Computed values

* elementary step SiBr3CH3* + * → SiBr2CH3* + Br* on Mo(110): rev-vdW-DF2 (remark: further bonds break past the saddle) stretched Si-Br bond length in the TS geometry (bond breaking) 2.39 Å, transition-state imaginary-mode wavenumber with immobile slab atoms, sign dropped 57 1/cm, net charge on the adsorbate at the saddle point (Bader partitioning) -0.32 e, zero-point energy correction to the forward activation energy -0.02 eV
* Br loss from SiHBr2* to give SiHBr* and Br* on the Si-terminated (210) facet of TiSi (axis convention b < c < a): rev-vdW-DF2 stretched Si-Br bond length in the TS geometry (bond breaking) 2.92 Å, transition-state imaginary-mode wavenumber with immobile slab atoms, sign dropped 114 1/cm, net charge on the adsorbate at the saddle point (Bader partitioning) -0.81 e, zero-point energy correction to the forward activation energy -0.02 eV